formula; symmetry; system; functional; remark; result
PtSi; Pnma; antisite disorder, long-range order parameter 0.50, where 1 is ordered and 0 random, atoms at rest, averaged over directions; r²SCAN + Kubo-Greenwood on PBEsol geometries; "not checked against measurements; the perfect host distorts too; part may come from the host's own distortion; the lattice partly rebuilt itself on relaxing; a cell changed shape, which a film might not allow; not fully relaxed"; residual electrical resistivity 199 uOhm cm
rhodium aluminide; No. 221; Rh randomly substituted for Al, mean over directions with stationary atoms, defect-to-lattice-site ratio 11.8:100, or 24% of the aluminum positions; r²SCAN + Kubo-Greenwood on PBEsol geometries; "not checked against measurements; a cell changed shape, which a film might not allow"; "residual electrical resistivity 165 uOhm cm; ratio of residual resistivity ρ0 to defect content 14 μΩ cm per % of sites"
copper; No. 225; N atoms dispersed at random in the lattice interstices, c = 12.0/100 per lattice site, no phonons, direction-averaged; r²SCAN + Kubo-Greenwood on PBEsol geometries; not checked against measurements; "residual electrical resistivity 134 uOhm cm; ratio of residual resistivity ρ0 to defect content 11 μΩ cm per % of sites"
ruthenium monosilicide; No. 221; Si lattice sites left vacant at random, mean over directions with stationary atoms, defect-to-lattice-site ratio 6.1:100, or 12% of the silicon positions; LDA + Kubo-Greenwood on PBEsol geometries; not checked against measurements; "residual electrical resistivity 33.8 uOhm cm; ratio of residual resistivity ρ0 to defect content 5.5 μΩ cm per % of sites"
IrAl; Pm-3m; randomly placed Cu atoms on Al sites, 6.1 per 100 lattice sites, or 12% of the Al sites, atoms at rest, averaged over directions; r²SCAN + Kubo-Greenwood on PBEsol geometries; "not checked against measurements; the extrapolation to zero broadening is over 20% unsure; spin-orbit coupling, which is left out, would probably raise it"; "residual electrical resistivity 42.0 uOhm cm; ratio of residual resistivity ρ0 to defect content 6.8 μΩ cm per % of sites"
WSi2; I4/mmm; randomly placed interstitial N atoms, 5.8 per 100 lattice sites, atoms at rest, averaged over directions; r²SCAN + Kubo-Greenwood on PBEsol geometries; "not checked against measurements; the cells have too few levels near the Fermi level for a sure extrapolation; the true value may be far higher, owing to localization; the host has few or slow carriers, so it may be off severalfold"; "residual electrical resistivity 391 uOhm cm; ratio of residual resistivity ρ0 to defect content 67 μΩ cm per % of sites"
nickel monosilicide; No. 62; Si lattice sites left vacant at random, mean over directions with stationary atoms, defect-to-lattice-site ratio 3.1:100, or 6% of the silicon positions; r²SCAN + Kubo-Greenwood on PBEsol geometries; "not checked against measurements; a cell changed shape, which a film might not allow"; "residual electrical resistivity 37.9 uOhm cm; ratio of residual resistivity ρ0 to defect content 12 μΩ cm per % of sites"